Simulation summary

compound, symmetry, case, functional, remark, result, observed
Nb2InC MAX phase, -, "Al atom occupying an In lattice site (AlIn), 1 in 8", PBEsol, -, DOS near EF (about ±0.4 eV) 0.428 states/eV per atom, -
Pb4SnSe2Te3, No. 12, "I atom occupying a Te lattice site (ITe) (site 2 of 2), 1 in 9", PET-MAD-S 1.6 (machine-learned potential), -, substitution energy -0.17 eV, -
VMoNi8, P4/m, -, HSE06, -, calculated band-gap energy 0.00 eV, -
Cs4BiSbO5, Cm, -, MACE-MPA-0+D3(BJ) (machine-learned potential), -, formation enthalpy -1.60 eV per atom, -
scandium indium telluride (Sc3In2Te6), No. 12, -, r²SCAN+SOC, -, DOS near EF (about ±0.4 eV) 0.253 states/eV per atom, -
SnGe8C, No. 160, -, HSE06, -, calculated band-gap energy 0.00 eV, -
hafnium vanadium oxide (HfVO4), No. 12, "(100) facet, 6.0 Å film", vdW-DF-cx, -, largest on-site spin moment 0.943 μB, -
W2SeTe3, -, sheet, r²SCAN+rVV10, doubtful, workfunction 4.46 eV, -
(11-20) ordered Ba0.5Sr0.5Au2 surface, No. 191, 4.8 Å film, TASK, -, ionisation energy 3.73 eV, -
post-perovskite MgGeO3, Cmcm, "Ag substituting for Mg, 1 in 6", r2SCAN, -, cell length a 2.820 Å; b lattice parameter 9.456 Å; lattice parameter c 7.025 Å; mean distance between the dopant and its 8 nearest neighbours 2.334 Å; relative change in mean atomic volume 3.031 %, -
La-Ir-Zn compound LaIrZn, No. 187, "(11-20) facet, 10.8 Å film", HSE06, -, DOS near EF (about ±0.2 eV) 0.384 states/eV per atom, -
Hf-Pd-In compound HfPd2In, No. 123, "Ag atom occupying an In lattice site (AgIn), under +1.6% of biaxial strain in the (001) plane (on the ordered crystal's own axes), 10% Ag", PBEsol, -, DOS near EF (about ±0.4 eV) 0.521 states/eV per atom, -
hafnium titanium nickel silicide (Hf2TiNi4Si4), No. 71, "neutral Si vacancy (VSi) (next to 2 Hf, 6 Ni and 1 Ti), 33-atom cell, from the pure elements", HSE06, doubtful: it includes the strain energy of another functional's geometry, defect formation energy 3.86 eV, -
Y-Sc-Ir-Zn compound YScIrZn, No. 216, "(110) facet, 9.5 Å film", HSE06, -, DOS near EF (about ±0.2 eV) 0.605 states/eV per atom, -
hafnium germanide (Hf3Ge), No. 1, "Si atom occupying a Ge lattice site (SiGe), 1 in 8", r2SCAN, -, cell length a 5.429 Å; b lattice parameter 8.195 Å; lattice parameter c 8.188 Å; mean distance between the dopant and its 9 nearest neighbours 2.802 Å; relative change in mean atomic volume -0.292 %, -
Zr-Mn-In compound Zr3MnIn6, No. 6, -, r2SCAN, -, calculated band-gap energy 0.00 eV, -
Ir5Pd, P-3m1, -, r2SCAN, -, mean atomic volume 14.4 Å³ per atom, -
Si3CGe2, Cm, "neutral Ge interstitial, 36-atom cell", GFN1-xTB (tight binding), -, DOS near EF (about ±0.4 eV) 0.098 states/eV per atom, -
(010) In3Al2P4As surface, No. 44, 6.1 Å film, r2SCAN, -, calculated band-gap energy 0.47 eV, -
Sc3PdNi2, P4/mmm, "Co substituting for Ni, 1 in 8", HSE06, -, DOS near EF (about ±0.4 eV) 0.518 states/eV per atom, -
RbHS, No. 160, -, PET-OMat-S (machine-learned potential), -, formation enthalpy -0.79 eV per atom, RbHS (R-3m): formation enthalpy -62.4 kcal/mol (298 K)
zinc telluride (ZnTe), No. 216, -, HSE06, -, cell length a 6.145 Å, a = 6.104 Å (300 K)
Pt-In compound PtIn2, No. 225, "W atom occupying a Pt lattice site (WPt), 1 in 8", MS0, -, substitution energy 4.70 eV, -
strontium platinum copper arsenide (SrPtCuAs2), No. 129, "(100) facet, 6.5 Å film", PBEsol, -, DOS near EF (about ±0.2 eV) 0.606 states/eV per atom, -
Mo-Pd compound MoPd7, No. 139, "(100) facet, 9.7 Å film", r2SCAN, -, avg. NN distance rNN 2.668 Å; slab thickness between the outermost nuclei 7.942 Å; shortest interatomic distance 2.584 Å, -
Y-Ag-Al compound YAg6Al4, No. 187, "neutral Al vacancy (VAl) (10-fold site), 33-atom cell, from the pure elements", LDA, doubtful: it includes the strain energy of another functional's geometry, defect formation energy 1.72 eV, -
tin zirconium bromide (SnZrBr6), No. 148, -, r²SCAN+D3(BJ)-ATM, -, calculated band-gap energy 1.90 eV, -
ordered PtSe1.2Te0.8, No. 2, "Br atom occupying a Se lattice site (BrSe) (site 2 of 3), 1 in 12", rev-vdW-DF2, -, DOS near EF (about ±0.4 eV) 0.398 states/eV per atom, -
Bi2Sb2S3Se3, No. 26, -, r²SCAN+D3(BJ), -, calculated minimum vertical band gap 1.279 eV, -
zinc selenide (ZnSe), No. 160, "Ag atom occupying a Zn lattice site (AgZn) (site 1 of 3), 1 in 12", r²SCAN+D4, -, substitution energy 2.20 eV, -
Ni5AuCu2In4, P3m1, -, AM05, -, DOS near EF (about ±0.4 eV) 0.526 states/eV per atom, -
Sn4AsTe7, No. 164, "S atom occupying a Te lattice site (STe) (site 4 of 4), 1 in 21", r2SCAN, doubtful: it includes the strain energy of another functional's geometry, substitution energy 0.20 eV, -